Computed values

| formula | symmetry | case | functional | remark | ²⁷Al Fermi contact coupling A$_{iso}$ [MHz] | axial part b of the aluminum-27 hyperfine interaction (A∥ = A$_{iso}$ + 2b) [MHz] |
|---|---|---|---|---|---|---|
| AlN | - | vacancy-hafnium pair (V$_{\mathrm{Al}}$–Hf$_{\mathrm{Al}}$), charge +1, spin 3/2, about Cs symmetry, nucleus: Al with 4 N at 1.85 to 1.89 Å, 3.82 Å from the atom with the most spin, mean of 2 alike | r2SCAN on HSE06 geometries | the ground state is unsure; the isotropic part lacks core polarization | -8.76 | 0.40 |
| alpha-Al2O3 | R-3c | Nb on Al's site, charge 0, spin 1, about C3 symmetry, nucleus: Al with 6 O at 1.84 to 1.97 Å, 2.86 Å from the atom with the most spin, mean of 3 alike | r2SCAN on HSE06 geometries | the isotropic part lacks core polarization | 1.55 | 0.67 |